We ran r2SCAN+rVV10 on the reaction O-AlMe(OiPr)* + O3 → O-Al(OiPr)(OOOMe)* (oxidant's insertion; following O-H* + AlMe2(OiPr) → O-AlMe(OiPr)* + CH4; the grafted Al is bonded to one O and one OH of the surface) on hydroxylated α-Al2O3(0001), with 15.3 bridging OH per nm² (1.37 nm² cell) (remark: not checked against measurements) and found that its adsorption energy before reaction (negative if bound) is -0.47 eV.
When the band of the symmetric Ru-C stretch of CH3 bonded to three Ru (one mode per cell) at the reacting site after the step OMe* → O* + CH3* (earlier: OMe is adsorbed alone) on clean (0001) surface of ruthenium (1.0 nm² per periodic cell) is calculated with r2SCAN+rVV10 (remark: not checked against measurements; the product may have lower forms), the infrared intensity (per cell, field normal to the surface) is 0.3 km/mol.
When the complex formed by a B dopant on a Ga site and a Zn dopant on a Ga site in ZB gallium arsenide (charge -1, atom: As with 1 B at 2.15 Å, 1 Zn at 2.47 Å and 2 Ga at 2.47 Å, 2.1 Å from the defect) is calculated with HSE06 ΔSCF on r2SCAN geometries (remark: such values missed their lab check; one k-point can split like atoms by about 0.3 eV), the core-level As 3d binding-energy shift (relative to the perfect crystal) is -0.31 eV.
We ran DD-PBE0 on HSE06 geometries on a vanadium dopant on a Ti site in anatase titanium dioxide (charge +2, spin 1/2, about C1 symmetry, nucleus: V with 6 O at 1.69 to 2.09 Å, part of the defect, 2.09 Å from the atom with the most spin) (remark: not checked against measurements; a lower, rearranged state exists) and found that its quadrupole coupling eQVzz/h of ⁵¹V is -3.39 MHz.
We ran r2SCAN+rVV10 on one Ne atom in amorphous Ga2O3 (at one cell's bottleneck, in a ring of 6 Ga and 6 O atoms, centred 0.73 Å from the nearest atom of the undisturbed glass, closest contact Ne to Ga 2.31 Å, at the transition state) (remark: a learned potential made the glass; bonds of the glass change; the barrier is only a lower bound for its path; one of the path's saddles is unconfirmed, so the barrier may be too low; a lower path may be missing) and found that its harmonic wavenumber of the guest with the glass held still (highest mode) is 320 cm-1 and its harmonic wavenumber of the guest with the glass held still (2nd highest mode) is 200 cm-1.
When substitutional Al on Mo sites at the MoSi$_2$(110)/TaN(0001) interface (tetragonal MoSi$_2$, Ta-terminated WC-type TaN) (0.71 nm² of interface per solute atom, surface cell ratio 4:9, relative rotation 0.1°, residual TaN strain 2.8% / 2.5%) is calculated with r²SCAN (remark: this method missed its lab check; an idealized interface, with no sites tried inside the TaN; the host has moments that may be an artifact; the conductor would break within itself first), the Rice-Wang change in the work of separation per solute atom (negative if embrittling) (solute on the TaN fracture surface) is -0.70 eV and the change in the work of separation per area (solute on the TaN fracture surface) is -0.16 J/m².
We ran r2SCAN on r2SCAN+rVV10 geometries on a surface Co atom (bonded to 9 Co, and to Cl and Mo of the adsorbate; 0.1 Å above the adsorbate-free surface's top heavy atom; one of 2 alike) beside intact adsorbed MoOCl4 on clean (0001) surface of cobalt (coverage = 1.19/nm2) (remark: at best metastable, as a reacted form is lower) and found that its Bader charge of Co (ground state) is 0.14 e, its Bader charge of Co (with the core hole, counting its charge) is 0.01 e, its local spin moment of Co (ground state) is 1.84 μB, its local spin moment of Co (with the core hole) is 0.48 μB and its range of the initial-state Co 2p3/2 shifts over the like atoms (highest less lowest) is 0.17 eV.
When MgO (rock salt) with 2 of Mg substituted by Ge plus 2 Mg-site vacancies in 16 formula units (most stable configuration found, fully relaxed, P4/mmm symmetry, pseudocubic a ≤ b ≤ c) is calculated with LDA (remark: the same calculation in r2SCAN+rVV10 missed its lab check; functionals disagree on whether it's polar), the soft-mode frequency along a is 47 cm-1, the soft-mode frequency along b is 324 cm-1, the soft-mode frequency along c is 324 cm-1, the soft-mode share of the ionic permittivity along a is 0.95, the soft-mode share of the ionic permittivity along b is 0.12 and the soft-mode share of the ionic permittivity along c is 0.12.
When SiGe (F-43m) with Mg on 6.25% of the Ge sites (1.5×10²¹ cm⁻³) (ordered alloy, periodic array of neutral dopants, at the undoped r2SCAN lattice, no spin-orbit coupling) is calculated with TASK on r2SCAN geometries (remark: not checked against measurements), the Fermi level below the valence band edge (undoped host with as many holes in rigid bands) is 0.744 eV and the density of states at the Fermi level (undoped host with as many holes in rigid bands) is 7e+21 per eV per cm³.
We ran optB88-vdW//rev-vdW-DF2 on H$_2$O_ads + O_ads → 2 OH_ads over Ni$_2$Al$_3$(10$\bar{1}$1) with Al termination (remark: the same calculation in rev-vdW-DF2 missed its lab check) and found that its activation barrier from the separately adsorbed reactants is 0.11 eV.
We ran r2SCAN+rVV10 + harmonic transition-state theory on rescaled rev-vdW-DF2 geometries and vibrations on outward diffusion of H at the stepped Rh(211) surface (1.4 H atoms/nm², from its most stable site up to 2.15 Å deep to that on the surface, no tunneling) (remark: the same calculation in rev-vdW-DF2 missed its lab check; the slab may have a lower magnetic state) and found that its log10 of the rate constant in s⁻¹ (200 °C) is 11.6, its log10 of the rate constant in s⁻¹ (300 °C) is 11.8 and its log10 of the rate constant in s⁻¹ (400 °C) is 12.0.
We ran a collision-limit estimate on ωB97M(2)//PBE0-D3(BJ) on the gas-phase reaction Ti(iBu)(OMe)3 → Ti(OMe)3 + iBu (remark: not checked against measurements) and found that its log10 of an upper bound on the high-pressure rate constant in s⁻¹ (200 °C) is -4.6, its log10 of an upper bound on the high-pressure rate constant in s⁻¹ (300 °C) is -0.1 and its log10 of an upper bound on the high-pressure rate constant in s⁻¹ (400 °C) is 3.0.
We ran r2SCAN+rVV10 on one H2O molecule in amorphous GeSe2 (at one cell's bottleneck, centred 2.38 Å from the nearest atom of the undisturbed glass, closest contact H to Se 2.55 Å) (remark: not checked against measurements; a learned potential made the glass) and found that its barrier to permeation (highest point of the easiest path through the glass, relative to the free gas) is 0.04 eV, its barrier to diffusion (highest point of the easiest path through the glass, relative to the lowest site) is 0.60 eV and its zero-point correction to the barrier to permeation is 0.05 eV.
When La on Zr's site next to Ta on Hf's site in HfZrO4 (space group Pc) (an ordered alloy, in its lowest form at each charge) is calculated with DD-r2SCAN (remark: not checked against measurements), the relaxation volume (charge 0) is 10.1 Å³, the slope of the formation energy with tensile biaxial strain in the (001) plane (charge 0) is -199 meV/% and the slope of the formation energy with tensile strain under uniaxial stress along [100] (charge 0) is -57 meV/%.
When an O atom (bonded to 4 In at 2.08 to 2.33 Å) in amorphous In-Zn oxide (In:Zn = 5:1) (defect-free, quenched sample 4) is calculated with LAK on r2SCAN geometries (remark: such values missed their lab check; a learned potential made the glass), the quadrupole coupling C_Q of ¹⁷O is 1.84 MHz.
We ran r²SCAN on a Ga atom (bonded to 4 O; 3.92 Å from the defect) at interstitial H (charge -1; as a hydroxyl; nearest metals Zn at 2.7 Å, In at 2.7 Å, In at 3.1 Å, Zn at 3.2 Å and Ga at 3.3 Å) in a-In–Ga–Zn–O with cation ratio In:Ga:Zn = 1:4:1 (remark: such values missed their lab check; a learned potential made the glass; metals trap two of the electrons, and in HSE06 such forms are almost never as stable as charge +1) and found that its quadrupole coupling C_Q of ⁷¹Ga is 12.9 MHz and its field-gradient asymmetry η is 0.65.